Calculated properties

| crystal | symmetry | functional | average spacing between neighboring layers [Å] |
|---|---|---|---|
| SnGeS2Se2 | Pm | PBE+D3(BJ) | 5.857 |
| WMoSe4 | Pm | PBE+D3(BJ) | 6.353 |